DFT results

formula	method	remark	reaction energy ΔE for host + Cu(s) → Cu-substituted host + Ru(s) [eV]	energy of segregation from the corresponding site 3.9 Å deep to this site (negative if favorable) [eV]
substitutional Cu at a lattice site 2.3 Å below the stepped Ru(10-15) surface	BEEF-vdW on rescaled rev-vdW-DF2 geometries	the same calculation in rev-vdW-DF2 missed its lab check on pure metals	0.71	-0.09